Calculated properties

zincblende Si0.5Ge0.5, Nb dopant on a Si site, atomically ordered alloy, global-minimum geometry for each charge state q by DFT-r2SCAN (remark: one charge would lose its carrier to a band; not checked against measurements) => (+/0) donor level above the valence band -0.08 eV, shift per unit pressure of the (+1/0) defect level measured from the valence band edge, E_T − E_V 53 meV/GPa, rate of change with pressure of E_C − E_T for the (+1/0) level -70 meV/GPa
ferroelectric LiNbO3 (space group R3c), interstitial K by DFT-HSE06 (remark: a lower state may be missing; the host's gap is unsure; the guest may have taken a host atom's site; this method missed its lab check) => (+/0) donor level above the valence band 4.37 eV, (+/0) donor level below the conduction band 0.76 eV